When an O atom (bonded to 2 In and 1 Zn; 3.43 Å from the defect) at interstitial H (charge -1; as H on metal; nearest metals Zn at 1.7 Å, Zn at 1.7 Å, Zn at 2.4 Å, Zn at 2.5 Å and Zn at 3.0 Å) in a-InGaZnO4 (cooling rate 270 K/ps) is calculated with HSE06 on r2SCAN geometries (remark: such values missed their lab check; a learned potential made the glass; usually not the lowest form at this charge), the nuclear quadrupole coupling constant C_Q of ¹⁷O is 5.79 MHz.